Computed values

DFT (r2SCAN) run on TiFeGa2 (P4/mmm, no. 123) finished: formation energy = -0.36 eV/atom
DFT (r2SCAN) run on Sr3Pd2Sn2 (Pbcm, no. 57) finished: states at the Fermi level per eV per atom of its element (Sr 4d) = 0.25, states at the Fermi level per eV per atom of its element (Pd 4d) = 0.21, states at the Fermi level per eV per atom of its element (Sn 5s) = 0.020, states at the Fermi level per eV per atom of its element (Sn 5p) = 0.54
DFT (r2SCAN) run on Li2YScSe4 (P2/m, no. 10) finished: electron density of states mass = 0.98 m_e, effective density of conduction states at 300 K = 2.4e+19 per cm³, distance to the next conduction band = 0.06 eV, hole mass = 0.80 m_e, hole density of states mass = 2.5 m_e, effective density of valence states at 300 K = 9.9e+19 per cm³
DFT (r2SCAN) run on Fe3Co5 (C2, no. 5) finished: calculated band gap = 0.00 eV
DFT (r2SCAN) run on BaSrIn (Pnma) finished: electrons per atom (filled shells, Ba 5p) = 6.0, band centre from the Fermi level (filled shells, Ba 5p) = -14.08 eV, electrons per atom (filled shells, In 5s) = 1.7, band centre from the Fermi level (filled shells, In 5s) = -4.92 eV, electrons per atom (filled shells, In 5p) = 3.4, band centre from the Fermi level (filled shells, In 5p) = -0.77 eV
DFT (r2SCAN) run on NbPd4Au3 (I4/mmm) finished: quadrupole coupling size (Pd) = 99.3 MHz, highest NQR line (Pd) = 28.9 MHz
DFT (r2SCAN) run on HfV4W (F-43m, no. 216) finished: wavelength (dip in reflectance) = 390 nm, reflectance (dip in reflectance) = 53 %
r²SCAN+rVV10 run on C4H9Cl3Sn (P21/m, no. 11), Sn-119 Moessbauer spectrometry finished: isomer shift against CaSnO3 or SnO2 (Sn) = 1.74 mm/s, quadrupole splitting (Sn) = 1.94 mm/s, field gradient Vzz (Sn) = -23.3 ×10²¹ V/m², field gradient's asymmetry (Sn) = 0.06
DFT (r2SCAN) run on NiPd2Cu3 (P4/mmm, no. 123) finished: largest spin moment within a sphere = 0.59 μB
DFT (r2SCAN) run on MgPd5Bi (P4/mmm, no. 123) finished: nearest neighbours (Pd–Bi) = 2.76 Å, nearest neighbours (Mg–Pd) = 2.78 Å, nearest neighbours (Pd–Pd) = 2.78 Å
DFT (r2SCAN) run on LuOsB4 (Pbam, no. 55) finished: nearest neighbours (B–B) = 1.72 Å, nearest neighbours (Os–B) = 2.23 Å, nearest neighbours (Lu–B) = 2.60 Å
DFT (r2SCAN) run on Hf2Zr2Pd (C2/m, no. 12) finished: shear modulus = 39.2 GPa, Young's modulus = 106 GPa, Poisson ratio = 0.35, density = 10.3 g/cm³, hydrostatic bulk modulus = 116 GPa, universal anisotropy index = 1.7